First-principles data

1. a single Mn adatom at an A step (with a square microfacet) of Re(0001): r²SCAN+rVV10 (remark: functionals disagree on its spin) first-neighbor distance to Re at the foot of the step 2.67 angstrom, Bader atomic charge at the step foot 0.53 e, absolute Hirshfeld spin moment at the foot of the step 4.17 μ_B